Simulation summary

LaIrRhAs2 in P4/nmm, (100) surface, 4.3 Å film | r2SCAN meta-GGA | ⟨d_NN⟩: 2.472 Å | slab thickness between the outermost nuclei: 3.174 Å | minimum nearest-neighbour distance: 2.401 Å